Calculated properties

* quartz (SiO<sub>2</sub>) (P3<sub>2</sub>21, trigonal), substitutional Au on the Si site, charge -1, atom: Au with 4 O at 1.94 to 1.96 Å, part of the defect: HSE06 ΔSCF on r2SCAN geometries (remark: such values missed their lab check, which had only other elements; the frozen core may make Au's shifts too large) core-level Au 4f binding-energy shift (relative to Au on Si's site at charge -3) 5.84 eV
* monoclinic HfO<sub>2</sub>, Au interstitial, charge +3, atom: Au with 4 O at 1.98 to 1.99 Å and 2 Hf at 2.64 Å, part of the defect: HSE06 ΔSCF on r2SCAN geometries (remark: such values missed their lab check, which had only other elements; the frozen core may make Au's shifts too large) core-level Au 4f binding-energy shift (relative to Au on Hf's site at charge -3) 5.12 eV
* α-Al<sub>2</sub>O<sub>3</sub>, Au interstitial, charge +1, atom: Au with 4 O at 2.03 to 2.61 Å, part of the defect: HSE06 ΔSCF on r2SCAN geometries (remark: such values missed their lab check, which had only other elements; the frozen core may make Au's shifts too large) core-level Au 4f binding-energy shift (relative to Au on Al's site at charge -2) 1.30 eV